| Formula | Space group | System | Theory | Result |
|---|---|---|---|---|
| UTh3N6 | R-3, no. 148 | (12-32) facet | r2SCAN | E_surf 1.33 J/m2 |
| FeSrSbO5 | C2/c, no. 15 | - | HSE06 | calculated smallest valence-to-conduction band separation at the same k-point 3.98 eV; calculated fundamental gap including spin–orbit effects 3.98 eV |